Computed values

Task: estimate the RPBE//rev-vdW-DF2 result for CH₃OH(ads) → CH₃(ads) + OH(ads) on Ru(101̄1) (remark: not checked against measurements).
Answer: energy of reaction with all species adsorbed separately -0.90 eV

Task: estimate the RPBE//rev-vdW-DF2 result for the CHCHCHCH + O → CHCHCHC + OH reaction with all species adsorbed on Mo(110) (remark: not checked against measurements).
Answer: energy of reaction with all species adsorbed separately 0.75 eV

Task: estimate the r²SCAN+rVV10//rev-vdW-DF2 result for the reaction CH3CH2OH* + F* → CH3CH2O* + HF* on Rh(111) (remark: not checked against measurements; the slab's lower magnetic state isn't used).
Answer: energy of reaction with all species adsorbed separately 0.12 eV

Q: What does ωB97M-V//r²SCAN+rVV10 give for the reaction [C4H9O3P]H* + HfCl4 → [C4H9O3P]HfCl3* + HCl at a full inhibitor layer of butylphosphonic acid (bound by BuPO3H2 + OH* → PC4H10O3* + H2O; 3.4 per nm²), less one molecule per cell, on amorphous SiO2 with 4.1 OH per nm² (1.45 nm² cell) (remark: not checked against measurements; one patch of a glass that a learned potential made; the separated products may be too high; the slab has a lower form)?
A: The ΔE_rxn (separated reactants → separated products) is -1.36 eV.